## YZn2Al2 [Fmmm, No. 69]
LDA results
volume: 17.2 Å³ per atom

## Cs2GeCl5I [I4mm], +0.75% biaxial strain in the (110) plane
r²SCAN results
volume: 33.6 Å³ per atom